DFT results

* ZrAl₂Si(100) slab (I4/mmm), 7.7 Å film: GGA-PBEsol surface formation energy 1.8 J m-2
* AuCd-type NbPt(100) slab, 9.2 Å film: PET-OMat-S (machine-learned potential) surface formation energy 1.9 J m-2
* Mo₂W₂ReS₉Te (Cm): rVV10 V/N 20 A^3/atom
* Y2MnPt3Si4 (P-4m2): r²SCAN cell length a 4.105 Å, c-axis lattice parameter 9.884 Å
* LaAu₄Sb (F4̄3m), neutral lanthanum vacancy, 24-atom cell: WC density of states within about 0.4 eV of the Fermi energy 0.371 states/eV per atom
* Ir₆Zn₅Ge (Cmmm), neutral zinc vacancy (site 2 of 3), 36-atom cell, from the pure elements: r²SCAN ΔEf 3.0 eV
* PtPdNi₂(112̄0) slab (R3m), 6.7 Å film: HSE06 (remark: doubtful: it includes the strain energy of another functional's geometry) surface formation energy 1.7 J m-2
* La₂IrRhP₂O₂ (P4̄m2), neutral oxygen vacancy (site 1 of 2), 32-atom cell, from the pure elements: GGA-PBEsol ΔEf 5.2 eV